First-principles data

Au2CrO2 (P-3m1) (-0.5% isotropic strain within the (0001) plane) was studied in r²SCAN, where its atomic volume equals 13.0 A^3/atom. K2SSb2SeTe2 (P1) was studied in r²SCAN, where its static dielectric constant ε0 equals 16.4. Within WC, BaLa2O6Sn (R3) (at the lattice parameters of SrLa2SnO6) is found to have a calculated band gap of 3.41 eV. La3S8Y (P1) was studied in r²SCAN, where its lowest zone-centre optic mode frequency (negative when imaginary) equals 59.34 cm^-1, its mean high-frequency relative permittivity equals 6.086 and its n∞ (orientational average) equals 2.467. Cu6S4Se4SnW (Imm2) (+1.6% isotropic strain within the (010) plane) was studied in HSE, where its calculated lowest direct bandgap equals 1.338 eV, its strain energy per atom equals 3.052 meV per atom and its mean in-plane stress σ∥ (positive = tensile) equals 1.398 GPa. ordered PtSi0.75Ge1.25 (P-43m) was studied in SevenNet-l3i5 (machine-learned potential), where its polycrystalline transverse sound velocity equals 1.010 km s⁻¹ and its ΘD (elastic) equals 132.5 K. Within r²SCAN+SOC, Hf3ZrGe4Sb4 (I4mm) (at 3 GPa) is found to have a near-Fermi-level density of states (DOS, window half-width ≈ 0.4 eV) of 0.319 states/eV per atom. Within optB88-vdW, At6F3LaSc2 (Cm) is found to have a calculated band gap of 1.31 eV. GaPtV (F-43m) was studied in r²SCAN, where its elastic stiffness coefficient c44 equals 78.41 GPa, its Voigt-Reuss-Hill Poisson ratio ν_VRH equals 0.346, its longitudinal wave velocity of the polycrystalline aggregate equals 4.939 km s⁻¹, its polycrystalline transverse sound velocity equals 2.397 km s⁻¹ and its ΘD (elastic) equals 313.9 K. Within GGA-PBEsol, ordered Hf0.5Ti0.5O2 (I-4m2) (remark: doubtful: two programs disagree under PBEsol) is found to have a lowest zone-centre optic mode frequency (negative when imaginary) of -125.4 cm^-1. CuSe2Y (R-3m) was studied in rev-vdW-DF2 (remark: doubtful: the pseudopotential, basis or grid may have caused an error), where its lowest zone-centre optic mode frequency (negative when imaginary) equals 87.49 cm^-1. AgS2Y (P3m1) was studied in GGA-PBEsol, where its lowest zone-centre optic mode frequency (negative when imaginary) equals 66.41 cm^-1, its mean high-frequency relative permittivity equals 7.451, its n∞ (orientational average) equals 2.730 and its optical birefringence (extraordinary minus ordinary) equals -0.029. Within rVV10, ZrTiTe4 (P2/m) is found to have a lowest zone-centre optic mode frequency (negative when imaginary) of 64.84 cm^-1. Zr3RuPd2Al3 (P-62m) was studied in r²SCAN, where its phonon-induced electrical resistivity parallel to the basal plane at 300 K equals 69.74 μΩ-cm, its c-axis resistivity due to electron-phonon scattering at 300 K equals 28.65 μΩ-cm, its total EPC strength λ equals 0.415 and its electron mean free path at 300 K equals 3.833 nm. Within r²SCAN+rVV10+SOC, MnPtS4 (P2/m) (remark: not the ground state) is found to have a magnetization M of 0.50 Bohr magnetons per atom. ordered CaI0.5Cl1.5 (Cm) was studied in evGW@r²SCAN, where its calculated band gap equals 7.49 eV. CdPtSn2O6 (Cmmm) (-0.75% uniaxial strain along [001]) was studied in r²SCAN, where its longest O–neighbour distance in the first coordination sphere equals 2.345 Å and its mean ε_trans equals 0.183 %. Within GGA-PBEsol, AlN (P4_2/mnm) is found to have a ΘD (elastic) of 833.5 K. Experimentally, AlN (wurtzite, P63mc) has a Debye temperature of 680 °C. Within PET-OMat-S (machine-learned potential), PtPbF6 (R-3) (on the lattice of NiPbF6) (remark: without LO-TO splitting) is found to have a top zone-centre optical mode of 583 cm^-1. EuSn2 (P-3m1) was studied in HSE (remark: doubtful: it relaxed to a cell whose proportions differ from the given one's by over 8%), where its atomic volume equals 32.1 A^3/atom. Pt7Ru (Fm-3m) was studied in PET-OMAD-S (machine-learned potential), where its Voigt–Reuss–Hill shear modulus equals 78.68 GPa, its E_VRH equals 215.8 GPa, its elastic stiffness coefficient c11 equals 352.0 GPa, its elastic stiffness coefficient c12 equals 243.5 GPa, its elastic stiffness coefficient c44 equals 100.9 GPa and its Voigt-Reuss-Hill Poisson ratio ν_VRH equals 0.371. Within LDA+SOC, AsBaRu (P4/nmm) ((001) biaxial strain, ε∥ = +2%, ε⊥ = 0) is found to have a near-Fermi-level density of states (DOS, window half-width ≈ 0.2 eV) of 0.672 states/eV per atom. Pb5SSe4 (C2/m) was studied in HSE (remark: doubtful), where its electron effective mass m* equals 0.15 m_e. Within GGA-PBEsol, Al2PdPt3Y2 (P3m1) is found to have an atomic volume of 18.2 A^3/atom. Within r²SCAN, K3P (P6_3/mmc) (+1.2% isotropic strain within the (0001) plane) is found to have an atomic volume of 35.7 A^3/atom. Sr6Al4AsP7 (P1) was studied in HISS, where its calculated band gap equals 2.26 eV. AlInO3 (P6_3/mmc) was studied in HSE, where its calculated lowest direct bandgap equals 4.351 eV. Ga4S7Sr (C2/c) was studied in GGA-PBEsol, where its lowest zone-centre optic mode frequency (negative when imaginary) equals 39.59 cm^-1, its mean high-frequency relative permittivity equals 5.538 and its n∞ (orientational average) equals 2.353. CsI3Pb (Cmcm) was studied in HSE, where its calculated band gap equals 3.11 eV. Within PET-OMAD-S (machine-learned potential), HgIn2Se2Te2 (P2) is found to have an atomic volume of 31.6 A^3/atom. Within WC, GaB2P3 (P3m1) (+1.6% biaxial strain in the (0001) plane) is found to have an atomic volume of 14.7 A^3/atom. Ba2Te2SeS3 (Fmm2) was studied in r²SCAN, where its atomic volume equals 29.4 A^3/atom.